{"compound": "cubic Lu1 N1 Sc3", "space_group": "Pm-3m", "system": "lattice fixed to that of Sc3InN", "method": "PBEsol", "lowest zone-center optical phonon frequency (negative if imaginary) [1/cm]": 151.2}
{"compound": "rhombohedral Co2 Mo1 Ni1 Si8", "space_group": "R3m", "method": "SevenNet-l3i5 (machine-learned potential)", "lowest zone-center optical phonon frequency (negative if imaginary) [1/cm]": 77.94}
{"compound": "Bi1 Ge1 Sb1 Te4", "system": "free-standing 2D crystal, -1% equibiaxial in-plane strain", "method": "PET-OMAD-S (machine-learned potential)", "lowest zone-center optical phonon frequency (negative if imaginary) [1/cm]": 30.70}
{"compound": "InGaN2", "space_group": "P3m1", "method": "GFN1-xTB (tight binding)", "lowest zone-center optical phonon frequency (negative if imaginary) [1/cm]": 78.75}
{"compound": "trigonal C2 Mo1 Si1", "space_group": "P3m1", "method": "MACE-MPA-0 (machine-learned potential)", "lowest zone-center optical phonon frequency (negative if imaginary) [1/cm]": -90.81}
{"compound": "WSiGe", "space_group": "P3212", "system": "+1.5% uniaxial strain along [0001]", "method": "r2SCAN", "lowest zone-center optical phonon frequency (negative if imaginary) [1/cm]": 127.3}
{"compound": "orthorhombic Al9 Ta2 Ti1", "space_group": "Fmmm", "method": "MACE-MPA-0 (machine-learned potential)", "lowest zone-center optical phonon frequency (negative if imaginary) [1/cm]": 88.13}
{"compound": "InTe", "space_group": "P63/mmc", "system": "on the lattice of InSe", "method": "r2SCAN+D3(BJ)", "lowest zone-center optical phonon frequency (negative if imaginary) [1/cm]": 25.23}
{"compound": "L12 TiCo3", "space_group": "Pm-3m", "method": "PET-OMat-S (machine-learned potential)", "lowest zone-center optical phonon frequency (negative if imaginary) [1/cm]": 191.0}
{"compound": "wurtzite InN", "system": "(10-10)-plane biaxial strain: -0.75%", "method": "PET-OMat-S (machine-learned potential)", "lowest zone-center optical phonon frequency (negative if imaginary) [1/cm]": 88.87}
{"compound": "NaTl-type LiCd", "space_group": "Fd-3m", "method": "LDA", "lowest zone-center optical phonon frequency (negative if imaginary) [1/cm]": 139.8}
{"compound": "trigonal Al2 Ga1 P2 Sb1", "space_group": "P3m1", "method": "PBEsol", "lowest zone-center optical phonon frequency (negative if imaginary) [1/cm]": 53.68}
{"compound": "rhombohedral ordered Mg0.5Zn0.5O", "space_group": "R-3m", "system": "lattice fixed to that of MgMnO2", "method": "PBE", "lowest zone-center optical phonon frequency (negative if imaginary) [1/cm]": 121.3}
{"compound": "Cu2AgSn", "space_group": "Fm-3m", "method": "SevenNet-l3i5 (machine-learned potential)", "lowest zone-center optical phonon frequency (negative if imaginary) [1/cm]": 85.93}
{"compound": "TaMn2Al", "space_group": "Fm-3m", "method": "SevenNet-l3i5 (machine-learned potential)", "lowest zone-center optical phonon frequency (negative if imaginary) [1/cm]": 121.1}
{"compound": "trigonal Hg1 Te1", "space_group": "P3_221", "system": "+2.25% (0001) biaxial strain, out-of-plane dimension fixed", "method": "PET-MAD-S 1.6 (machine-learned potential)", "lowest zone-center optical phonon frequency (negative if imaginary) [1/cm]": 22.84}